Calculated properties

r2SCAN meta-GGA run on Al4CO3S (space group Cmc21) finished: volume = 13.7 Å³/atom
r2SCAN meta-GGA run on Sc2TlC (space group P63/mmc) finished: volume = 18.6 Å³/atom
HSE06+D3 run on Zn2BeH2F4 (space group C2) finished: volume = 12.0 Å³/atom
r2SCAN+rVV10 run on Zr3PdN (space group I4/mcm) finished: volume = 17.1 Å³/atom